Computed values

PBE0-D3(BJ) gives gaseous PtCl2(cod) (cod: 1,5-cyclooctadiene) a Pt-Cl distance (centre to ligand) of 2.287 Å, a shortest Pt-C distance (centre to ligand) of 2.140 Å, a longest Pt-C distance (centre to ligand) of 2.153 Å, an intrinsic atomic orbital charge on the central Pt of 0.87 e and a Bader charge on the central Pt of 0.64 e.